Simulation summary

We ran DFT-r2SCAN on trigonal Ga2Al3SeI9 (space group P3) and found that its theoretical density is 3.06 g cm⁻³ and its cohesive energy of the solid is 2.70 eV/atom.
When triclinic Ba3Al6Ge2O16(1-10) (space group P1) is calculated with DFT-r2SCAN, the surface energy σ is 1.28 J/m^2.